Simulation summary

SrZnBiH [P63mc] by r2SCAN meta-GGA -> ΔH_f -0.63 eV per atom
zinc-blende cadmium monoxide by r2SCAN+rVV10 -> ΔH_f -1.18 eV per atom [measured: CdO (cubic, Fm-3m): formation enthalpy -258.4 kJ/mol, or -1.339 eV/atom (298 K)]
Fe2VS4 [P-1, No. 2] by r2SCAN meta-GGA -> ΔH_f -0.73 eV per atom
BiAuOSe [Cmme, No. 67] by HSE06+D3 -> ΔH_f -0.60 eV per atom